First-principles data

An O atom (bonded to 1 In and 3 Zn; 2.84 Å from the defect) at an O vacancy (charge 0; the missing O was bonded to 1 Ga and 2 Zn; nearest metals Ga at 1.4 Å, Zn at 1.6 Å, Zn at 2.4 Å, Zn at 3.2 Å and In at 3.5 Å) in amorphous InGaZnO4 of low density (5.24 g/cm³) was studied in r²SCAN (remark: such values missed their lab check; a learned potential made the glass), where its quadrupole coupling C_Q of ¹⁷O equals -2.30 MHz and its field-gradient asymmetry η equals 0.64.
An O atom (bonded to 4 Zn; 3.90 Å from the defect) at an O vacancy (charge 0; the missing O was bonded to 4 Zn; nearest metals Zn at 1.5 Å, Zn at 1.6 Å, Zn at 2.3 Å, Zn at 2.4 Å and Zn at 3.6 Å) in gallium zinc oxide (amorphous, 1 Ga per 5 Zn) was studied in r²SCAN (remark: such values missed their lab check; a learned potential made the glass), where its quadrupole coupling C_Q of ¹⁷O equals -1.90 MHz and its field-gradient asymmetry η equals 0.52.